Simulation summary

K3CuMg2F9 [C2/m] | r2SCAN shifted to the HSE06 gap | direct absorption edge (α = 1 μm⁻¹) 5.37 eV | calculated blueshift of the absorption onset from the bandgap 0.89 eV | direct absorption edge (α = 10 μm⁻¹) 7.56 eV | α_dir(589 nm) 0.00 per μm | limiting efficiency of a 0.5-micrometre-thick solar cell based on the direct absorption spectrum 0.0 %
Cr2VO5 [I4_1/amd] | HSE | calculated band-gap energy 2.5 eV